First-principles data

Crystal & Space group & Case & Functional & Remark & E_surf [J/m²] \\
\hline
orthorhombic AgCu2Pt & Pmm2 & (110) surface, 6.6 Å film & r2SCAN & - & 1.3 \\
Cd5S3Se2 & R3m & (11-20) surface, 4.3 Å film & PBE+D3(BJ) & doubtful: it includes the strain energy of another functional's geometry & 0.5 \\
9R-SZn & - & (11-20) surface, 3.8 Å film & PBEsol & - & 0.4 \\
trigonal C4HfSi2Ti & P3m1 & (11-20) surface, 6.5 Å film & MACE-MPA-0+D3(BJ) (machine-learned potential) & - & 1.7 \\